DFT results

When O vacancy in the vicinity of the a-InGaZn₄O₇/a-Al₂O₃ interface (distance to interface 1 = 3.7 Å, in a-InGaZn₄O₇, nearest neighbors 1 × In, 3 × Zn) is calculated with r2SCAN (remark: one site in one model; one charge is only metastable; the glass itself may hold the carrier; not converged with the cell's size; a lower structure may be missing; the same calculation in HSE06 missed its lab check), the (+2/+1) charge transition level above the VBM of amorphous InGaZn₄O₇ is 1.39 eV.